Relaxed structures from a DFT study of C on As's site at the As core of the 90° Shockley partial in BAs (F-43m)

They can include metastable forms and reference structures, such as a clean host or a free molecule. Learned potentials proposed many of the starting structures, and made any amorphous part.

The defect in the dipole's cell (As287B288C, charge +1), relaxed in r2SCAN:
576
Lattice="16.5858 -16.6472 0.0114 18.557 16.6472 -0.0169 0 0 13.5337" pbc="T T T"
As 17.323 -14.203 0.029
B 19.24 -13.495 0.027
As 13.28 -11.445 0.02
As 19.15 -11.419 0.017
B 15.232 -10.74 0.02
B 21.07 -10.699 0.01
As 9.28 -8.684 0.018
As 15.199 -8.655 0.014
As 21.043 -8.641 0.006
B 17.157 -7.966 0.012
As 17.178 -5.886 0.01
B 7.26 -5.173 0.011
B 13.261 -5.176 0.007
B 19.141 -5.201 0.005
B 24.952 -5.223 0.011
As 25.001 -3.155 0.019
As 30.629 -3.212 0.013
As 7.191 -3.078 0.004
As 13.343 -3.085 0.007
As 19.226 -3.125 0.003
B 3.215 -2.431 0.028
B 15.356 -2.414 0.006
As 32.325 -0.379 0.008
As 15.578 -0.336 0.018
B 30.372 0.301 -0.004
B 0.982 0.354 0.04
B 17.563 0.351 -0.001
As 17.798 2.426 0.004
As 29.997 2.37 0.022
As 6.489 2.489 0.007
As 12.068 2.555 0.02
B 25.829 3.018 0.037
B 19.786 3.116 0
B 31.933 3.124 0.015
B 14.003 3.18 0.006
As 25.847 5.127 0.016
As 14.079 5.234 0.006
As 19.893 5.193 0.003
B 27.835 5.839 0.008
B 16.023 5.905 0.003
B 21.876 5.871 0.006
As 16.054 7.968 0.006
As 21.909 7.959 0.006
B 12.188 8.65 0.013
B 23.878 8.649 0.011
B 17.996 8.66 0.003
As 12.175 10.695 0.033
As 17.975 10.734 0.005
As 23.861 10.749 0.005
B 14.1 11.384 0.004
B 19.915 11.431 0.004
As 19.834 13.51 0.006
B 15.934 14.181 0.004
B 26.919 -2.269 0.121
As 2.984 -0.338 0.069
B 6.741 0.393 0.08
C 27.063 -0.647 0.286
B 11.607 0.57 0.292
B 9.951 0.563 0.99
B 26.365 0.119 1.53
As 9.325 2.542 1.527
As 10.305 -3.006 1.59
As 29.39 -0.518 1.573
As 24.305 -0.429 1.616
B 7.364 5.971 1.642
As 14.402 -14.214 1.718
B 16.331 -13.502 1.719
As 16.231 -11.427 1.711
As 22.038 -11.393 1.693
B 12.252 -10.785 1.709
B 18.169 -10.73 1.708
As 12.234 -8.672 1.7
As 18.135 -8.656 1.702
As 23.933 -8.641 1.675
B 8.291 -7.969 1.71
B 14.208 -7.969 1.706
B 20.077 -7.96 1.698
B 25.876 -7.99 1.69
As 25.875 -5.957 1.695
As 14.229 -5.872 1.705
As 20.097 -5.894 1.695
As 8.291 -5.842 1.698
B 27.791 -5.261 1.732
B 16.211 -5.193 1.703
B 22.046 -5.215 1.69
B 10.28 -5.127 1.651
As 22.118 -3.151 1.687
As 4.243 -3.104 1.721
As 16.297 -3.109 1.705
B 24.064 -2.492 1.695
B 29.685 -2.532 1.699
B 6.201 -2.367 1.73
B 12.385 -2.354 1.681
B 18.287 -2.426 1.695
As 18.49 -0.35 1.685
B 20.493 0.34 1.656
B 33.224 0.346 1.698
B 14.697 0.366 1.723
As 26.781 2.225 1.708
As 14.904 2.445 1.699
As 20.75 2.41 1.683
As 3.637 2.456 1.711
B 28.872 2.974 1.695
B 16.866 3.126 1.697
B 22.787 3.068 1.682
B 5.518 3.196 1.689
B 11.179 3.304 1.682
As 28.829 5.111 1.695
As 16.969 5.201 1.695
As 22.863 5.16 1.692
As 11.204 5.312 1.689
B 24.864 5.824 1.714
B 13.142 5.939 1.695
B 18.931 5.89 1.694
As 24.88 7.947 1.704
As 13.156 7.982 1.702
As 18.968 7.968 1.696
B 15.09 8.659 1.697
B 20.927 8.659 1.696
As 15.069 10.718 1.7
As 20.911 10.745 1.697
B 16.993 11.42 1.696
B 22.866 11.453 1.698
As 16.914 13.49 1.694
B 18.828 14.199 1.696
As 18.611 16.292 1.704
As 27.771 -3.211 1.765
As 12.732 -0.279 1.765
B 3.961 0.375 1.772
As 6.028 -0.267 1.868
As 9.848 -0.234 3.025
B 8.351 3.277 3.249
B 9.402 -2.3 3.291
As 21.391 -0.369 3.345
B 23.362 0.29 3.295
B 30.243 0.3 3.319
As 8.329 5.303 3.313
As 17.326 -14.202 3.41
B 19.24 -13.491 3.41
As 13.277 -11.449 3.4
As 19.147 -11.422 3.399
B 15.232 -10.744 3.4
B 21.07 -10.719 3.391
As 9.279 -8.691 3.398
As 15.2 -8.658 3.396
As 21.037 -8.66 3.387
B 11.247 -7.958 3.387
B 17.159 -7.968 3.393
B 22.969 -7.978 3.373
As 17.182 -5.888 3.391
As 22.975 -5.936 3.38
As 11.257 -5.836 3.369
B 24.916 -5.31 3.384
B 13.251 -5.161 3.397
B 19.144 -5.2 3.387
B 7.309 -5.114 3.399
As 24.938 -3.291 3.384
As 30.626 -3.191 3.404
As 13.311 -3.061 3.405
As 19.231 -3.125 3.383
As 7.297 -2.975 3.394
B 3.199 -2.434 3.405
B 15.341 -2.406 3.401
B 21.196 -2.443 3.374
As 32.277 -0.378 3.359
As 2.968 -0.34 3.419
As 15.561 -0.33 3.436
B 0.991 0.357 3.4
B 11.789 0.396 3.441
B 17.572 0.352 3.402
As 23.738 2.344 3.39
As 17.804 2.427 3.388
As 29.963 2.376 3.378
As 12.03 2.486 3.37
As 6.466 2.557 3.395
B 25.844 2.929 3.431
B 13.978 3.144 3.388
B 19.797 3.113 3.379
B 31.921 3.115 3.384
As 25.857 5.083 3.411
As 14.066 5.215 3.385
As 19.899 5.194 3.383
B 27.841 5.825 3.392
B 16.015 5.892 3.386
B 21.885 5.872 3.383
B 10.251 5.973 3.373
As 10.25 8.002 3.381
As 16.048 7.96 3.386
As 21.918 7.967 3.385
B 12.189 8.659 3.391
B 17.992 8.654 3.387
B 23.894 8.666 3.39
As 12.177 10.703 3.405
As 17.972 10.729 3.387
As 23.888 10.781 3.386
B 14.097 11.398 3.393
B 19.91 11.426 3.387
As 19.826 13.504 3.386
B 15.933 14.187 3.382
B 26.837 -2.591 3.508
As 26.563 -0.586 3.727
B 6.919 0.56 3.692
B 8.566 0.553 4.399
As 24.281 -0.561 4.897
As 9.191 2.523 4.927
As 10.293 -3.005 5.039
B 7.37 5.957 5.03
As 14.387 -14.217 5.097
B 16.322 -13.507 5.101
As 16.227 -11.431 5.095
As 22.034 -11.387 5.091
B 12.276 -10.754 5.091
B 18.165 -10.735 5.092
As 12.249 -8.656 5.08
As 18.13 -8.661 5.086
As 23.934 -8.648 5.062
B 8.29 -7.976 5.09
B 14.217 -7.961 5.086
B 20.072 -7.97 5.08
B 25.873 -7.983 5.084
As 25.873 -5.951 5.091
As 14.237 -5.87 5.082
As 20.089 -5.906 5.078
As 8.29 -5.85 5.086
B 27.809 -5.3 5.124
B 16.218 -5.193 5.082
B 22.034 -5.236 5.071
B 10.273 -5.129 5.066
As 22.094 -3.184 5.067
As 4.223 -3.122 5.089
As 16.309 -3.112 5.082
B 24.037 -2.571 5.062
B 29.662 -2.505 5.095
B 6.161 -2.37 5.084
B 18.298 -2.424 5.076
B 12.338 -2.349 5.117
As 29.487 -0.412 5.066
As 18.513 -0.349 5.079
B 20.501 0.343 5.052
B 33.222 0.345 5.061
B 3.841 0.371 5.128
B 14.58 0.373 5.14
As 14.889 2.445 5.087
As 20.746 2.414 5.071
As 3.631 2.462 5.093
B 16.862 3.122 5.077
B 22.768 3.083 5.067
B 28.952 3.075 5.096
B 5.521 3.214 5.092
B 11.129 3.179 5.056
As 11.176 5.242 5.059
As 16.967 5.199 5.078
As 22.858 5.168 5.075
As 28.875 5.165 5.084
B 24.858 5.828 5.086
B 13.12 5.908 5.075
B 18.932 5.885 5.075
As 24.878 7.947 5.08
As 13.143 7.965 5.081
As 18.967 7.964 5.077
B 15.084 8.643 5.076
B 20.927 8.652 5.078
As 15.068 10.702 5.076
As 20.907 10.738 5.077
B 16.991 11.418 5.077
B 22.86 11.439 5.077
As 16.916 13.493 5.075
B 18.835 14.2 5.078
As 18.628 16.294 5.071
As 27.797 -3.27 5.16
As 5.794 -0.286 5.175
As 12.501 -0.257 5.238
As 26.99 2.321 5.156
B 27.534 0.283 5.312
As 8.672 -0.265 6.405
B 9.14 -2.332 6.666
As 21.452 -0.378 6.717
B 23.512 0.297 6.683
B 30.409 0.3 6.735
As 23.765 2.365 6.737
B 8.347 3.255 6.66
As 8.32 5.285 6.716
B 10.249 5.948 6.75
As 17.321 -14.204 6.797
B 19.238 -13.496 6.795
As 13.28 -11.443 6.788
As 19.148 -11.422 6.785
B 15.233 -10.739 6.788
B 21.067 -10.703 6.778
As 9.281 -8.685 6.784
As 15.199 -8.654 6.781
As 21.038 -8.647 6.773
B 11.253 -7.967 6.77
B 17.158 -7.966 6.779
B 22.976 -7.962 6.757
As 11.27 -5.855 6.751
As 17.18 -5.886 6.776
As 22.988 -5.913 6.765
B 24.933 -5.258 6.782
B 7.26 -5.175 6.778
B 13.262 -5.176 6.774
B 19.144 -5.201 6.771
As 24.969 -3.206 6.79
As 30.638 -3.222 6.77
As 7.191 -3.079 6.771
As 13.344 -3.085 6.773
As 19.231 -3.124 6.769
B 3.215 -2.431 6.795
B 15.357 -2.414 6.772
B 21.205 -2.448 6.759
As 32.35 -0.375 6.762
As 2.982 -0.338 6.838
As 15.581 -0.336 6.782
B 0.98 0.354 6.811
B 6.74 0.393 6.847
B 17.568 0.351 6.76
As 17.801 2.426 6.768
As 29.99 2.371 6.791
As 6.488 2.488 6.774
As 12.067 2.556 6.786
B 25.832 3 6.799
B 19.792 3.114 6.763
B 31.932 3.124 6.785
B 14.002 3.182 6.771
As 25.853 5.119 6.78
As 14.078 5.237 6.772
As 19.896 5.192 6.767
B 27.84 5.837 6.773
B 16.022 5.906 6.769
B 21.88 5.867 6.769
As 10.25 7.981 6.757
As 16.052 7.969 6.771
As 21.91 7.956 6.77
B 12.19 8.641 6.78
B 23.881 8.64 6.775
B 17.995 8.66 6.769
As 12.18 10.681 6.799
As 17.974 10.734 6.771
As 23.863 10.744 6.77
B 14.104 11.375 6.766
B 19.914 11.431 6.771
As 19.833 13.51 6.773
B 15.939 14.179 6.768
B 26.91 -2.585 6.878
B 11.607 0.57 7.058
As 27.216 -0.592 7.182
B 9.951 0.563 7.757
As 29.479 -0.56 8.332
As 9.325 2.542 8.294
As 23.93 -8.647 8.443
B 10.279 -5.128 8.418
As 10.305 -3.006 8.357
B 12.386 -2.354 8.447
As 18.488 -0.35 8.448
As 24.256 -0.411 8.447
B 20.49 0.34 8.42
As 20.75 2.409 8.449
B 11.179 3.304 8.449
B 7.362 5.967 8.409
As 14.395 -14.216 8.489
B 16.327 -13.504 8.488
As 16.229 -11.428 8.479
As 22.037 -11.396 8.46
B 12.25 -10.787 8.478
B 18.167 -10.732 8.475
As 12.233 -8.673 8.468
As 18.133 -8.657 8.469
B 8.291 -7.971 8.478
B 14.207 -7.97 8.474
B 20.076 -7.962 8.466
B 25.874 -8.001 8.46
As 25.872 -5.971 8.47
As 14.229 -5.873 8.472
As 20.095 -5.895 8.463
As 8.291 -5.843 8.465
B 27.803 -5.316 8.523
B 16.211 -5.194 8.469
B 22.045 -5.218 8.459
As 4.242 -3.105 8.487
As 16.297 -3.11 8.47
As 22.117 -3.15 8.458
B 29.699 -2.585 8.473
B 24.07 -2.494 8.477
B 6.2 -2.368 8.497
B 18.287 -2.426 8.46
As 12.732 -0.278 8.53
B 33.211 0.343 8.474
B 3.959 0.374 8.541
B 14.698 0.366 8.487
As 14.904 2.446 8.464
As 3.636 2.455 8.479
B 28.866 2.975 8.481
B 16.867 3.126 8.462
B 22.786 3.069 8.451
B 5.517 3.194 8.456
As 28.824 5.113 8.467
As 16.969 5.202 8.46
As 22.863 5.16 8.459
As 11.204 5.311 8.457
B 24.865 5.817 8.485
B 13.142 5.939 8.464
B 18.932 5.889 8.459
As 24.881 7.943 8.471
As 13.156 7.981 8.474
As 18.968 7.968 8.461
B 15.09 8.658 8.465
B 20.928 8.658 8.461
As 15.069 10.715 8.468
As 20.91 10.744 8.463
B 16.993 11.419 8.464
B 22.866 11.451 8.463
As 16.914 13.49 8.462
B 18.828 14.199 8.465
As 18.604 16.291 8.478
As 27.794 -3.289 8.572
As 6.027 -0.268 8.635
As 26.742 2.304 8.551
B 26.213 0.275 8.731
As 9.848 -0.234 9.791
B 8.351 3.276 10.016
B 22.968 -7.98 10.141
As 22.972 -5.94 10.149
As 11.256 -5.836 10.136
As 19.224 -3.128 10.15
B 21.186 -2.446 10.145
B 9.402 -2.3 10.058
As 21.352 -0.37 10.125
As 32.246 -0.385 10.139
B 23.301 0.302 10.095
B 30.176 0.295 10.135
As 12.03 2.485 10.136
B 19.794 3.114 10.145
As 19.898 5.194 10.149
As 8.328 5.302 10.081
B 21.883 5.874 10.15
B 10.251 5.971 10.142
As 17.325 -14.204 10.178
B 19.239 -13.493 10.177
As 13.271 -11.455 10.17
As 19.146 -11.424 10.167
B 15.227 -10.748 10.169
B 21.069 -10.721 10.159
As 9.277 -8.69 10.168
As 15.197 -8.662 10.164
As 21.035 -8.662 10.155
B 11.246 -7.959 10.156
B 17.156 -7.97 10.161
As 17.179 -5.891 10.158
B 24.913 -5.315 10.156
B 13.25 -5.161 10.163
B 19.14 -5.203 10.155
B 7.309 -5.114 10.166
As 24.93 -3.297 10.163
As 30.634 -3.206 10.186
As 13.311 -3.062 10.171
As 7.297 -2.975 10.16
B 3.198 -2.435 10.172
B 15.34 -2.407 10.167
As 2.965 -0.341 10.188
As 15.558 -0.33 10.201
B 0.986 0.355 10.17
B 11.79 0.396 10.207
B 17.567 0.352 10.167
As 17.802 2.427 10.153
As 23.716 2.356 10.174
As 29.944 2.371 10.163
As 6.467 2.556 10.162
B 13.979 3.144 10.154
B 31.911 3.107 10.156
As 25.845 5.104 10.209
As 14.066 5.214 10.153
B 27.834 5.826 10.168
B 16.016 5.892 10.153
As 10.25 7.999 10.153
As 16.048 7.96 10.155
As 21.917 7.968 10.151
B 12.191 8.651 10.172
B 17.992 8.654 10.154
B 23.893 8.667 10.156
As 12.18 10.692 10.2
As 17.971 10.729 10.155
As 23.888 10.781 10.152
B 14.1 11.387 10.167
B 19.91 11.425 10.154
As 19.825 13.503 10.154
B 15.933 14.181 10.154
B 26.823 -2.591 10.278
B 25.817 2.971 10.265
B 6.92 0.56 10.459
As 26.522 -0.595 10.642
B 8.567 0.553 11.166
As 24.217 -0.564 11.677
As 9.192 2.523 11.694
As 12.244 -8.662 11.848
As 23.936 -8.645 11.83
B 20.07 -7.971 11.847
As 14.234 -5.873 11.849
As 20.086 -5.909 11.846
B 16.215 -5.194 11.849
B 22.029 -5.239 11.839
B 10.273 -5.128 11.833
As 22.082 -3.19 11.838
As 16.305 -3.114 11.849
As 10.293 -3.005 11.806
B 24.017 -2.574 11.834
B 18.292 -2.425 11.844
As 18.496 -0.349 11.849
B 20.473 0.345 11.828
B 33.199 0.341 11.836
As 20.734 2.417 11.842
B 16.862 3.121 11.845
B 22.752 3.092 11.845
B 11.13 3.178 11.824
As 11.177 5.24 11.828
As 16.967 5.199 11.845
As 22.851 5.176 11.847
B 13.122 5.905 11.846
B 18.931 5.885 11.842
B 7.37 5.959 11.797
As 18.967 7.964 11.844
B 15.085 8.642 11.847
B 20.926 8.653 11.845
As 20.907 10.738 11.844
B 16.991 11.418 11.847
B 22.86 11.44 11.844
As 16.916 13.493 11.847
B 18.833 14.199 11.847
As 18.616 16.292 11.84
As 14.385 -14.22 11.866
B 16.321 -13.51 11.867
As 16.225 -11.433 11.862
As 22.035 -11.386 11.858
B 12.267 -10.764 11.861
B 18.164 -10.736 11.859
As 18.129 -8.662 11.854
B 8.288 -7.972 11.859
B 14.213 -7.965 11.853
B 25.874 -7.979 11.852
As 25.875 -5.945 11.862
As 8.29 -5.848 11.853
B 27.799 -5.265 11.908
As 4.223 -3.122 11.855
B 29.664 -2.506 11.867
B 6.161 -2.37 11.851
B 12.338 -2.349 11.884
As 29.424 -0.437 11.898
As 5.795 -0.286 11.941
B 3.843 0.371 11.893
B 14.58 0.372 11.908
As 14.889 2.444 11.854
As 3.633 2.462 11.859
B 28.928 3.05 11.88
B 5.522 3.214 11.859
As 28.861 5.15 11.856
B 24.848 5.851 11.868
As 13.145 7.96 11.855
As 24.873 7.959 11.852
As 15.069 10.701 11.851
As 27.777 -3.216 11.964
As 12.501 -0.257 12.005
As 26.97 2.259 11.991
B 27.432 0.118 12.41
As 8.672 -0.265 13.172
B 9.14 -2.331 13.433
B 23.476 0.294 13.444
B 8.347 3.256 13.427
B 11.251 -7.967 13.537
B 22.983 -7.95 13.524
As 11.27 -5.855 13.518
As 22.999 -5.894 13.531
B 21.196 -2.448 13.527
As 21.433 -0.376 13.483
As 23.757 2.366 13.505
As 8.321 5.287 13.483
B 10.25 5.95 13.517
As 10.25 7.984 13.524
